DFT results

crystal & symmetry & system & theory & wavenumber of the most intense Raman band in the 150–450 cm⁻¹ region at the HSE06 level [cm-1] & Raman scattering efficiency of the strongest peak in the 150–450 cm⁻¹ range (HSE06) [10⁻⁹ per cm and steradian] & HSE06 Raman efficiency summed over all non-longitudinal modes between 150 and 450 cm⁻¹ [10⁻⁹ per cm and steradian] & fraction of the full spectrum's integrated Raman intensity due to the strongest line from 150 to 450 cm⁻¹, calculated with HSE06 [%] & highest zone-centre vibrational wavenumber from HSE06, excluding the LO shift [cm-1] \\
\hline
InAsS4 & I-4 & window: 150 450 & hybrid DFT (HSE06) & 264 & 1215.7 & 2053.3 & 36 & 424 \\
rubidium zinc tin selenide Rb$_{2}$ZnSnSe$_{4}$ & I$\bar{4}$2m, tetragonal & window: 150 450 & hybrid DFT (HSE06) & 199 & 1709.3 & 2565.9 & 50 & 255 \\